Computed values

oxygen on a monolayer of Pt on Ru(0001), after 10 L of O2 at 450 K was studied in BEEF-vdW (VASP), where its adsorption energy of the last O atoms equals -0.305 eV and its mean O adsorption energy equals -0.247 eV.